AcPdPtO6 in P-31c
functional: r2SCAN
EFG tensor eigenvalue Vzz for Ac: -22.7 ×10²¹ V/m²
EFG asymmetry parameter η at the Ac site: 0.00
EFG tensor eigenvalue Vzz for O: -11.6 ×10²¹ V/m²
EFG asymmetry parameter η at the O site: 0.47
abs(CQ) for O: 7.20 MHz
highest O NQR frequency: 2.08 MHz